Computed values

Task: estimate the LAK on r2SCAN geometries result for a Zn atom (bonded to 4 O at 1.91 to 2.18 Å) in am-InGaZnO4 (defect-free quenched configuration #5) (remark: such values missed their lab check; a learned potential made the glass).
Answer: electric quadrupole interaction constant C_Q(⁶⁷Zn) 43.5 MHz